a Si dangling bond (backed by two O and one Si) near the interface of SiO2 on Si0.75Ge0.25(110) strained to Si (1.4 Å into the amorphous SiO2 from interface 1, total charge 0, reaction: Si-H + NH3 → Si-NH2 + H2) was studied in r²SCAN+rVV10 (remark: one path at one site in one model; an end point may not be fully relaxed; not checked against measurements), where its reaction energy (final less initial state) equals -0.03 eV.

An O atom (neighbours Ga at 1.84 Å (which has 4 O), Ga at 1.90 Å (5 O), In at 2.15 Å (5 O)) in amorphous In-Ga oxide (In:Ga = 1:5) (defect-free, quenched sample 8, 1 eV broadening, energy scale calibrated to ZnO's measured peak) was studied in r²SCAN with a full core hole (remark: not checked against measurements; a learned potential made the glass), where its peak cross-section of the O K-edge absorption (1st of 4 peaks) equals 1.04 Mb, its peak cross-section of the O K-edge absorption (2nd of 4 peaks) equals 0.67 Mb, its peak cross-section of the O K-edge absorption (3rd of 4 peaks) equals 0.82 Mb and its peak cross-section of the O K-edge absorption (4th of 4 peaks) equals 0.53 Mb.

Within r2SCAN, an In atom (bonded to 6 O; 3.43 Å from the defect) at interstitial H (charge +1; as a hydroxyl; nearest metals In at 2.6 Å, Zn at 2.6 Å, In at 2.6 Å, In at 2.7 Å and In at 3.2 Å) in amorphous In-Zn oxide (In:Zn = 1:1) (remark: not checked against measurements; a learned potential made the glass; without the cell's charged background, about 0.2 eV higher per unit of positive charge; with the core hole its sign may differ) is found to have an initial-state In 1s binding-energy shift (relative to its element's mean in the defect-free film) of 0.06 eV and an initial-state In 1s binding-energy shift (relative to the same atom without the defect) of 0.40 eV.

Within harmonic transition-state theory on optB88-vdW//rev-vdW-DF2, SiH3N(CH3)2* → SiH2N(CH3)2* + H* on Si-terminated C54-TiSi2(111) with preadsorbed N(CH3)2 at 3.7 nm⁻² (A = 1.36 nm²) (remark: the same calculation in rev-vdW-DF2 missed its lab check on clean surfaces' barriers; the layer rearranges into a higher form than its reference, and a lower one may exist; any barrier to entering the layer is left out; may be too fast, as any rise to the separated fragments isn't counted) is found to have a log10 of the reaction probability per collision from the gas (300 °C, if the layer doesn't block it) of -6.8.

One Ne atom in Sc2O3 (amorphous) (most stable site in a single supercell, center 2.06 Å from the nearest unperturbed host atom, shortest guest–host distance d(Ne–O) = 2.33 Å) was studied in PBE0-D3(BJ) on r²SCAN+rVV10 geometries (remark: not checked against measurements; a learned potential made the glass), where its solution energy (from the free gas, negative if bound) equals 1.19 eV.

Within HSE06, Ag on Zn's site next to Mg on Zn's site in wurtzite ZnO (P63mc) (charge +1, spin 1, about C1 symmetry) is found to have a net spin on all the Ag atoms of 0.60 electrons, a net spin on all the Mg atoms of 0.00 electrons, a net spin on all the O atoms of 1.36 electrons and a net spin on all the Zn atoms of 0.04 electrons.

Within DD-PBE0 on HSE06 geometries, a N-on-O substitution paired with a Sr-on-Hf substitution (N_O–Sr_Hf) in monoclinic HfO2 (P21/c, monoclinic) (charge +2, spin 1/2, on the O site with 3 Hf at a mean 2.08 Å, about C1 symmetry, nucleus: N with 2 O at 1.34 to 1.38 Å, 3 Hf at 2.44 to 2.91 Å and 1 Sr at 2.99 Å, part of the defect and with the most spin) is found to have an isotropic ¹⁴N hyperfine coupling a of 42.3 MHz, an axial ¹⁴N hyperfine coupling b (A∥ = a + 2b) of 42.6 MHz, a quadrupole coupling eQVzz/h of ¹⁴N of 5.09 MHz and a net spin on the atom (in its Voronoi cell) of 0.676 electrons.

The etch step *IrF5 + *F → IrF6(g) (the Ir is an adatom, and takes F from the terrace) on Ir(111) with 8.8×10¹⁴ cm⁻² F adsorbed on the terrace (cell area 1.02 nm²) was studied in RPBE//r²SCAN+rVV10 (remark: not checked against measurements; the open-shell product is less sure), where its reaction energy (to the separated products) equals 0.27 eV and its desorption energy of the gaseous product (from its lowest adsorbed form found) equals 0.32 eV.

Within HSE06 on r²SCAN geometries, a Ga atom (bonded to 4 O; 3.11 Å from the defect) at interstitial H (charge +1; as a hydroxyl; nearest metals Ga at 2.3 Å, Ga at 2.4 Å, Zn at 2.5 Å, Zn at 2.9 Å and Ga at 3.1 Å) in amorphous mixed oxide of indium, gallium and zinc in the atomic proportions 1:3:2 (remark: such values missed their lab check; a learned potential made the glass; includes a lasting rearrangement of the glass) is found to have a quadrupole coupling C_Q of ⁷¹Ga of 11.5 MHz.

Within BEEF-vdW on rescaled rev-vdW-DF2 geometries, a substitutional P atom in the top layer of Ru(10-11) (remark: the same calculation in rev-vdW-DF2 missed its lab check on pure metals) is found to have a substitution energy (P taken from gaseous PH3 minus 3/2 H2, Ru returned to solid Ru) of -1.90 eV and a segregation energy (from the like site 4.4 Å deep, negative if this site is favored) of -2.21 eV.

Within optB88-vdW//rev-vdW-DF2, the step in which adsorbed CHCHCCHCH2CHC and adsorbed O react to give adsorbed CCHCH2CHCCHC and adsorbed OH on Pt(111) (remark: the same calculation in rev-vdW-DF2 missed its lab check) is found to have an activation barrier from the separately adsorbed reactants of 1.66 eV.

Within ωB97X-D3(BJ), the gas-phase addition MoO2Br2 + SiCl(CH3)3 → MoO(Si(CH3)3(O))Br2Cl is found to have a Hirshfeld charge on the Mo in the product of 0.83 e and a Hirshfeld charge on the Si in the product of 0.44 e.

The reaction Si-H + CH3OH → Si-OCH3 + H2 of one molecule with one Si-H bond in a-Si:H (10% H, H12Si108 cell) (at one 1.49 Å bond picked as typical, with the attacked Si bonded to 1 H and 3 Si, and the leaving H to 1 Si, at the transition state) was studied in r²SCAN+rVV10 (remark: a learned potential made the glass), where its Bader charge of the attacked Si equals 0.78 e, its Bader charge of the leaving H equals -0.44 e, its Bader charge of the molecule's O equals -1.29 e and its Bader charge of the transferred H equals 0.31 e.

the uncharged aqueous species [Sn(CH2N5)(CH3N5)(OH)] (distorted trigonal pyramidal, singlet, ligand bound by 2 ring N, protonated at ring N; ligand, in any protonation state: 5-aminotetrazolate) was studied in B3LYP-D4/C-PCM with no outer waters, where its highest harmonic wavenumber equals 3800 cm-1.

Within LAK on r²SCAN geometries, an O atom (bonded to 3 In and 1 Zn; 2.66 Å from the defect) at an O vacancy holding one H (charge +1; as H on metal; the missing O was bonded to 3 In; nearest metals In at 2.1 Å, In at 2.2 Å, In at 2.5 Å, Zn at 3.1 Å and Zn at 3.1 Å) in non-crystalline In-Zn oxide of metal composition In:Zn = 2:1 (remark: such values missed their lab check; a learned potential made the glass) is found to have a quadrupole coupling C_Q of ¹⁷O of 1.13 MHz.

Mg on Ga's site next to Mg on Ga's site in β-Ga2O3 (C2/m) (charge +1, spin 3/2, on the Ga site with 6 O at a mean 2.00 Å and the Ga site with 6 O at a mean 2.00 Å, about C1 symmetry) was studied in r²SCAN on HSE06 geometries, where its net spin on all the Ga atoms equals -0.06 electrons, its net spin on all the Mg atoms equals -0.01 electrons and its net spin on all the O atoms equals 3.08 electrons.

Within DD-PBE0, an O vacancy holding one H in amorphous Ga-Sn-Zn oxide (Ga:Sn:Zn = 1:2:4) (mean over sites) (remark: a learned potential made the glass; not checked against measurements) is found to have a reaction energy per H of filling the vacancy from H2 gas (negative if favourable) (charge 0 when empty and +1 when filled, Fermi level at the conduction band minimum) of -0.12 eV and a reaction energy per H of filling the vacancy from H2 gas (negative if favourable) (charge +2 when empty and +1 when filled, Fermi level at the conduction band minimum) of -1.32 eV.

A Ga atom (bonded to 4 O; 3.60 Å from the defect) at interstitial H (charge -1; as H on metal; nearest metals In at 1.9 Å, In at 2.0 Å, Zn at 2.5 Å, In at 3.0 Å and In at 3.6 Å) in amorphous mixed oxide of indium, gallium and zinc in the atomic proportions 10:1:1 was studied in LAK on r²SCAN geometries (remark: such values missed their lab check; a learned potential made the glass; usually not the lowest form at this charge), where its quadrupole coupling C_Q of ⁷¹Ga equals -18.8 MHz.

Within rev-vdW-DF2, the band of the C-C stretch of CH3 bonded to C (mixed with the C-C stretch of CH2 bonded to C and Si; one mode per cell) at the reacting site after the step O-H* + Si(nPr)Cl3 → O-Si(nPr)Cl2* + HCl on (101)-oriented alpha-cristobalite SiO2 with 4.9 Q3 Si-OH surface sites per nm² (simulation cell of 1.6 nm²) (remark: such values missed their lab check in r2SCAN+rVV10; the product may have lower forms) is found to have a harmonic wavenumber of 1022 cm-1.

A B-on-Si substitution paired with a B-on-Si substitution (B_Si–B_Si) in 3C-SiC (3C polytype, charge -1, spin 1/2, about Cs symmetry, nucleus: C with 1 B at 1.79 Å and 3 Si at 1.88 Å, 2.72 Å from the atom with the most spin) was studied in r²SCAN on HSE06 geometries (remark: in a test radical the isotropic part was over 25% off the all-electron value), where its isotropic ¹³C hyperfine coupling a equals 49.8 MHz and its axial ¹³C hyperfine coupling b (A∥ = a + 2b) equals 6.85 MHz.

Within PBEsol on r²SCAN geometries, an additional germanium atom in the amorphous Si2N2O matrix (averaged over the lowest-energy site in each cell) (remark: not checked against measurements; a learned potential made the glass; the guest binds to a flaw of the glass in some cells) is found to have a transition level above valence band (+2/0) of 0.87 eV.

Within r2SCAN, interstitial H in amorphous In-Hf oxide (In:Hf = 5:1) (mean over O sites bonded to 2 In + 2 Hf) (remark: a learned potential made the glass; not checked against measurements) is found to have an energy relative to the average O site (charge +1) of 0.02 eV.

The etch step (*Si)(*SiH)2SiF + HF(g) + H2O(g) → (*Si)(*SiH)SiF2 + *SiH2 + H2O(g) (HF breaking the Si-Si chain bond, with H2O as the proton's relay) on Si(110):H (1 H per top Si) (in-plane cell area of 1.25 nm²) was studied in HSE06-D3(BJ)//r²SCAN+rVV10 with a ωB97M-V cluster correction (remark: not checked against measurements), where its co-adsorption energy of both molecules before reaction (negative if bound) equals -0.76 eV, its reaction energy (from the separated reactants to the separated products) equals -0.44 eV, its reaction energy (from the separated reactants to the adsorbed products, before desorption) equals -0.62 eV and its desorption energy of the gaseous product equals 0.18 eV.

Within r²SCAN on r²SCAN+rVV10 geometries, a Mo atom (in Cl3Mo; bonded to 3 Cl, and to 4 Cu of the surface) of the adsorbed product of the step MoCl4* → MoCl3* + Cl* (earlier: MoCl5 dissociates at its bond to Cl) on bare Cu(111) (coverage 1.14 per nm²) (remark: the product may have lower forms) is found to have a Bader charge of Mo (ground state) of 1.22 e, a Bader charge of Mo (with the core hole, counting its charge) of 0.95 e, a local spin moment of Mo (ground state) of 2.24 μB, a local spin moment of Mo (with the core hole) of 3.06 μB and an adsorbate's gain of Bader electrons with the core hole (which overstates the charge transfer) of 1.19.

wurtzite GaN co-doped with Li (12.5% of cation sites) and Zr (25% of cation sites) (fully relaxed, single Ga30Zr12Li6N48 SQS) was studied in HSE06 on r²SCAN+rVV10 geometries (remark: this method missed its lab check), where its theoretical band gap (counting any defect levels) equals 2.7 eV.

Within r2SCAN, interstitial H (charge -1) in non-crystalline Ga-Zn oxide of metal composition Ga:Zn = 2:1 (remark: not checked against measurements; a learned potential made the glass; without the cell's charged background, about 0.2 eV higher per unit of positive charge; with the core hole its sign may differ; some sites include a lasting rearrangement of the glass; most sites probably have a lower form) is found to have an initial-state O 1s binding-energy shift (averaged over the O within 4 Å of the defect, relative to the same atoms without it, mean over 32 sites) of -0.11 eV, an initial-state O 1s binding-energy shift (averaged over the O within 4 Å of the defect, relative to the same atoms without it, lowest of 32 sites) of -0.33 eV and an initial-state O 1s binding-energy shift (averaged over the O within 4 Å of the defect, relative to the same atoms without it, highest of 32 sites) of 0.15 eV.

the reaction Al(N(CH3)2)(hfac)* → Al(hfac)* + N(CH3)2* on Al/Cu-terminated θ-CuAl2(101) (hfac: hexafluoroacetylacetonate) was studied in RPBE//rev-vdW-DF2, where its activation barrier from the adsorbed reactant equals 0.97 eV.

Within transition-state theory with Eckart tunneling on CCSD(T)//ωB97X-D3(BJ), the gas-phase ligand exchange MoH2Cl2 + BH3 → MoH3Cl + BH2Cl (remark: not checked against measurements; in ωB97M-V at 300 °C it's limited by the products' separation, so only an upper bound; overstated, as the saddle lies below the reactants; the pair may be trapped as a complex; its basis overbinds saddles with such heavy atoms, so the barrier is probably too low) is found to have a log10 of the rate constant in cm³ molecule⁻¹ s⁻¹ (100 °C, high-pressure limit) of -17.2, a log10 of the rate constant in cm³ molecule⁻¹ s⁻¹ (200 °C, high-pressure limit) of -15.4, a log10 of the rate constant in cm³ molecule⁻¹ s⁻¹ (300 °C, high-pressure limit) of -14.3 and a log10 of the rate constant in cm³ molecule⁻¹ s⁻¹ (400 °C, high-pressure limit) of -13.4.

Within r2SCAN, the bound B–vacancy pair, with the vacancy on the Si site, in cubic CoSi2 (Fm-3m, cubic) (B with 4 Co and 3 Si neighbors) (remark: not checked against measurements; the lowest interstitial has a host atom off its site, which may take a high barrier to reach; in the undisturbed crystal it would dissolve less, bind to vacancies much more strongly and perhaps move faster) is found to have a binding energy of interstitial B to the vacancy (positive if they attract, without zero-point energy) of 1.31 eV and a binding energy of interstitial B to the vacancy (positive if they attract, with zero-point energy) of 1.31 eV.

Within B3LYP-D4/C-PCM with no outer waters, [Cu(C5HF6O2)(H2O)4]+ in water (octahedral, doublet, ligand bound by 2 carbonyl O; ligand, in any protonation state: hexafluoroacetylacetonate) is found to have a O-H bond length of the most positive H of 0.972 Å, a zero-point energy of 427.4 kJ/mol and a coordination number of Cu of 6.

Within ωB97M-V//ωB97X-D3(BJ), the gas-phase proton-transfer reaction BBr3 + PH3 → BBr2PH2 + HBr (remark: this method missed its lab check on activation energies) is found to have an activation enthalpy at 298 K (from separated reactants, singlet path) of 113.4 kJ/mol.

Within r²SCAN+rVV10, wurtzite ZnO with Ca on 25% of the cation sites ((0001) film at -2% biaxial strain, one quasi-random Zn36Ca12O48 cell) (remark: not checked against measurements) is found to have a lattice constant a of 3.303 Å and a lattice constant c of 5.352 Å.